First-principles data

Calculations on [Au(C2H3O2)2]⁻(aq) (linear, singlet, ligand bound by 2 carboxyl O; ligand, in any protonation state: acetate) with ωB97M-V/SMD//B3LYP-D4 with no outer waters yield an E(HOMO) of -9.232 eV, a lowest unoccupied molecular orbital (LUMO) energy (state may be diffuse) of 1.031 eV, a ΔE_solv (continuum model) of -232.7 kJ/mol and a dipole moment in the center-of-mass frame of 0.22 D.
With ωB97M-V/SMD//B3LYP-D4 with no outer waters, we obtain for [Ge(C7H4O3)(OH)3]⁻(aq) (trigonal bipyramidal, singlet, ligand bound by 1 carboxyl O and 1 phenolic O; ligand, in any protonation state: salicylate) an E(HOMO) of -8.638 eV, a lowest unoccupied molecular orbital (LUMO) energy (state may be diffuse) of 0.735 eV, a ΔE_solv (continuum model) of -260.5 kJ/mol and a dipole moment in the center-of-mass frame of 10.51 D.
Calculations on [Y(C2H4NO2)2(H2O)4]+ (solvent: water) (dodecahedral, singlet, ligand bound by 2 amine N and 2 carboxyl O; ligand, in any protonation state: glycinate) with ωB97M-V/SMD//B3LYP-D4 with no outer waters yield an E(HOMO) of -10.056 eV, a lowest unoccupied molecular orbital (LUMO) energy (state may be diffuse) of 0.438 eV, a ΔE_solv (continuum model) of -541.5 kJ/mol and a dipole moment in the center-of-mass frame of 29.63 D.
Calculations on [Al(C10H13N2O8)(H2O)] (solvent: water) (octahedral, singlet, ligand bound by 2 amine N and 3 carboxyl O, protonated at carboxyl O; ligand, in any protonation state: ethylenediaminetetraacetate) with ωB97M-V/SMD//B3LYP-D4 with no outer waters yield an E(HOMO) of -10.256 eV, a lowest unoccupied molecular orbital (LUMO) energy (state may be diffuse) of 0.706 eV, a ΔE_solv (continuum model) of -228.5 kJ/mol and a magnitude of the dipole moment of 17.36 D.
Calculations on Au(SO4)2³⁻ (aq) (linear, singlet, ligand bound by 2 sulfuryl O; ligand, in any protonation state: sulfate) with ωB97M-V/SMD//B3LYP-D4 with no outer waters yield an E(HOMO) of -9.097 eV, a lowest unoccupied molecular orbital (LUMO) energy (state may be diffuse) of 0.947 eV, a ΔE_solv (continuum model) of -1560.3 kJ/mol and a dipole moment in the center-of-mass frame of 0.66 D.